Computed values

antiperovskite Sc₃InN (space group #221), point defect Pd_In, doped with 25% palladium / AM05 / DOS within ~0.4 eV of E_F 0.571 states/eV per atom